DFT results

baddeleyite-type hafnium oxide, V_Hf–Si_Hf pair, charge -3, spin 1/2, about C1 symmetry, nucleus: O with 2 Hf at 2.11 to 2.21 Å, with the most spin
functional: r²SCAN on HSE06 geometries
remark: in a test radical the isotropic part was over 25% off the all-electron value
isotropic ¹⁷O hyperfine coupling a: -93.3 MHz
axial ¹⁷O hyperfine coupling b (A∥ = a + 2b): -124 MHz

alpha-quartz SiO2 [P3221], vanadium (V, which isn't a vacancy) on Si's site, charge 0, spin 1/2, about C2 symmetry, nucleus: O with 1 Si at 1.61 Å and 1 V at 1.77 Å, 1.77 Å from the atom with the most spin, mean of 2 alike
functional: HSE06
isotropic ¹⁷O hyperfine coupling a: 4.74 MHz
axial ¹⁷O hyperfine coupling b (A∥ = a + 2b): -6.24 MHz
quadrupole coupling eQVzz/h of ¹⁷O: -3.62 MHz
field-gradient asymmetry η: 0.65
net spin on the atom (in its Voronoi cell): 0.021 electrons
net s spin on the atom (in its PAW sphere): -0.001 electrons